Calculated properties

Task: estimate the PBEsol result for 3C-Ag.
Answer: Drude plasma energy ħω_p averaged over directions 9.211 eV and direction-averaged ρλ 8.359 10⁻¹⁶ Ω m²
In experiments on it, the plasma energy is 9.12 eV (Drude model).

Task: estimate the MS2 result for face-centered cubic Pd.
Answer: Drude plasma energy ħω_p averaged over directions 7.497 eV and direction-averaged ρλ 4.533 10⁻¹⁶ Ω m²
Experimentally, it has a plasma energy of 6.5 eV (crystalline, Drude range up to 0.16 eV, damping 0.16 eV, optical).